First-principles data

monoclinic In2GaB3Al2P8 (Pm, no. 6) was studied in PET-MAD-S 1.6 (machine-learned potential), where its E_f equals -0.23 eV atom⁻¹.
Si3GeC2 (Pm) was studied in DFT-r2SCAN (remark: doubtful: it includes the strain energy of another functional's geometry), where its E_f equals 0.30 eV atom⁻¹.
The neutral Ta vacancy (site 1 of 2) in orthorhombic MoWTa2S8 (Pmm2, no. 25) (supercell size: 24 atoms) was studied in PBE+D3(BJ), where its electronic DOS in a window of about ±0.4 eV centered on the Fermi energy equals 0.490 states/eV per atom.
Within DFT (LDA), the rhombohedral SnPbSTe(11-20) surface (R3m, no. 160) (6.6 Å thick film) is found to have a surface energy of 0.52 J/m^2.
The (11-20) surface of SnGeSeTe (R3m) (8.4 Å film) was studied in HSE06@PBE, where its electron affinity (EA) equals 3.82 eV.
Within DFT-PBEsol, a Pb-for-Al substitution in rhombohedral AlScO3 (R3c, no. 161) (x_Pb = 25%) is found to have a total spin magnetic moment of the cell of 0.999 μB and a maximum local spin moment of 0.222 μB.
Within DFT-PBE, an Au-for-Co substitution (next to 6 Co and 6 Cu) in hexagonal AgCuCo2 (P-6m2, no. 187) (x_Au = 25%) is found to have an electronic DOS in a window of about ±0.4 eV centered on the Fermi energy of 0.874 states/eV per atom, a spin polarization near the Fermi level of -63.11 % and a maximum local spin moment of 1.783 μB.
Within DFT-PBEsol, WC-type VN is found to have a lattice parameter a of 2.710 angstrom, a lattice constant c of 2.621 angstrom, a density of 6.467 g cm⁻³, a mean distance to the closest neighbouring atom of 2.041 angstrom and a smallest interatomic separation of 2.041 angstrom. Experiment gives VN (B1 rock-salt, Fm-3m) a density of 6.102 g/cm³ (calculated from X-ray lattice constant).
the orthorhombic MnNa2Cl4(010) surface (Pbam, no. 55) (17.6 Å thick film) was studied in BLYP, where its maximum local spin moment equals 4.474 μB.
Within LDA (VWN)+U, scacchite (MnCl2) (R-3m, no. 166) (remark: not the ground state) is found to have a net magnetic moment μ of 1.67 μB per atom.
the cubic CdPt3(111) surface (Pm-3m, no. 221) (4.6 Å thick film) was studied in PET-OMat-S (machine-learned potential), where its surface energy equals 1.17 J/m^2.
An In-for-Ge substitution (site 2 of 2) in monoclinic ordered Ge0.2Si0.8 (Cm, no. 8) (site fraction 1/6) was studied in vdW-DF-cx (remark: doubtful: it includes the strain energy of another functional's geometry), where its energy of substitution equals 1.24 eV.